DFT results

sinoite (Si2ON2), substitutional cerium on the silicon site
functional: r2SCAN
Bader charge of the Ce atom in charge state 0: 2.25 e
Bader charge of the Ce atom in charge state -1: 2.00 e
Bader charge of the Ce atom in charge state -3: 1.83 e

h-BN (P63/mmc), Ce on B's site
functional: r²SCAN+rVV10
Bader charge of the Ce atom in charge state +1: 2.08 e
Bader charge of the Ce atom in charge state 0: 1.87 e
Bader charge of the Ce atom in charge state -1: 1.68 e

2H-MoS2 (P63/mmc, no. 194), substitutional cerium on the molybdenum site
functional: r²SCAN+rVV10
Bader charge of the Ce atom in charge state -1: 1.62 e
Bader charge of the Ce atom in charge state -2: 1.59 e

beta-Si3N4 (P63/m, no. 176), substitutional cerium on the silicon site
functional: r2SCAN
remark: this charge state isn't settled
Bader charge of the Ce atom in charge state +2: 2.14 e

2H-WSe2 (P63/mmc), Ce on W's site
functional: r²SCAN+rVV10
Bader charge of the Ce atom in charge state -1: 1.52 e
Bader charge of the Ce atom in charge state -2: 1.49 e